CCCHCHCO adsorbed on Rh(100)
functional: rev-vdW-DF2
shortest bond from adsorbate C to surface Rh: 1.97 Å
shortest bond from adsorbate O to surface Rh: 2.21 Å
longest C-C bond length within the adsorbate: 1.46 Å
C-H bond length within the adsorbate: 1.10 Å
C-O bond length within the adsorbate: 1.34 Å